Computed values

Task: estimate the r²SCAN result for ordered Ta2V3Ge0.5Si0.5 (P-3m1) (-1% biaxial strain parallel to (0001)).
Answer: lattice constant a 4.897 Å, lattice constant c 8.434 Å, density 10.71 g/cm³, mean distance to the nearest neighbour 2.575 Å, shortest distance from V to its first shell of neighbours 2.379 Å and longest distance from V to its first shell of neighbours 2.577 Å

As measured, TaC (Fm-3m) has a bulk modulus of 283 GPa (rock salt, single crystal, from measured single-crystal elastic constants).
Q: What does AM05 give for rock-salt tantalum carbide?
A: The bulk modulus is 350 GPa.